LuNi$_4$Ga [F$\bar{4}$3m]; rMS-RPBEl; density of states within about 0.2 eV of the Fermi energy: 0.756 states/eV per atom